First-principles data

According to r²SCAN, Pb<sub>6</sub>S<sub>5</sub>Se [P-3m1] ((0001) in-plane biaxial strain of +4.5%) has a harmonic mean of the directional hole effective masses of 0.177 m_e.